DFT results

Pt2Al3 (P-3m1), neutral H interstitial, 30-atom cell, Al-rich | PBE | ΔE<sub>f</sub> 0.72 eV
rhombohedral Sb (11-20) (R-3m), slab thickness = 4.4 Å | PBE | electron work function 4.37 eV [measured: Sb (R-3m): work function 4.7 eV]
ScLiO<sub>2</sub> (001) (P4<sub>1</sub>2<sub>1</sub>2), slab thickness = 6.6 Å | rSCAN | electron affinity 1.44 eV
Al<sub>3</sub>Cu<sub>2</sub>Ni (P-3m1) | optB86b-vdW | DOS near E<sub>F</sub> (about ±0.2 eV) 0.207 states/eV per atom
InAlSc<sub>2</sub>Ga<sub>4</sub>O<sub>12</sub> (P1) | r2SCAN | V/N 11.4 Å^3/atom
W<sub>2</sub>MoS<sub>3</sub>Te<sub>3</sub>, 2D sheet | PET-OMAD-S (machine-learned potential) | mean 2D Young's modulus 112.3 N/m
InGaZnO4 (R3m), (11-20) surface, 6.7 Å film | PBE | electron affinity 4.80 eV
alpha-InCuSe<sub>2</sub> (110), slab thickness = 10.2 Å | PET-OMAD-S (machine-learned potential) | surface energy σ 0.37 J m-2
GaInAsSb (P3m1) | B3LYP | calculated bandgap energy 0.63 eV
SrBaZr2O6 (P4/mmm) | LDA | calculated bandgap energy 3.09 eV
ZnMg<sub>3</sub>Si<sub>4</sub>N<sub>8</sub> (R-3m) | SevenNet-l3i5 (machine-learned potential) | formation energy from the elements -0.79 eV/atom
beta-Si<sub>3</sub>N<sub>4</sub> (P6<sub>3</sub>/m), S substitutional on N (site 1 of 2), on 1 of 24 sublattice sites | PBEsol | calculated widest band gap in the vicinity of the Fermi level 2.794 eV | calculated highest occupied to lowest unoccupied eigenvalue gap 0.089 eV [measured: undoped Si3N4 (amorphous): band gap 5.0 eV (298 K)]
GaIn<sub>2</sub>As<sub>2</sub>Sb (100) (Imm2), slab thickness = 8.6 Å | r2SCAN | electron affinity 3.83 eV
β-NaBH<sub>4</sub> (P4<sub>2</sub>/nmc) | PBEsol | formation energy from the elements -0.34 eV/atom [measured: NaBH4 (Fm-3m): formation enthalpy -0.3167 eV/atom (298 K)]
V<sub>2</sub>ZrSi<sub>6</sub> (C222) | r2SCAN | density ρ 4.796 g/cm3 | mean NN distance 2.512 Å | a-axis lattice constant 4.758 Å | b lattice parameter 8.114 Å | c 6.487 Å | mean interatomic distance between vanadium and its 10 nearest neighbouring atoms 2.648 Å
WSeTe (P-3m1) | PBE+D3(BJ) | formation energy from the elements -0.28 eV/atom